## ferroelectric orthorhombic (Pca2_1) Hf$_{0.5}$Zr$_{0.5}$O$_2$(001) sandwiched between short-circuited Si-terminated CoSi$_2$(001) electrodes, 8 cation planes thick, ordered alloy, fluorite-type CoSi2 strained to fit the film, abrupt single-domain model, polarization counted from cubic fluorite, with 1/2 O removed and 1/2 F added for each outermost cation at its top interface, polarized toward the top interface
RPBE on r2SCAN+rVV10 geometries results
remark: not checked against measurements; the electrode is strained by up to 5.1%; includes any change in the interface's reconstruction
energy change from the stoichiometric interface (relative to O2 and F2 at 0 K, uncorrected): 0.31 eV per O replaced

## ferroelectric Pca2_1 ZrO$_2$(111) film sandwiched between Ru(0001) electrodes under short-circuit conditions, 6 cation planes thick, hcp Ru strained to fit the film, abrupt single-domain model, polarization counted from cubic fluorite, with 1/2 O removed and 1/2 F added for each outermost cation at its top interface, polarized toward the top interface
r2SCAN+rVV10 results
remark: not checked against measurements; includes any change in the interface's reconstruction
energy change from the stoichiometric interface (relative to O2 and F2 at 0 K, uncorrected): -0.30 eV per O replaced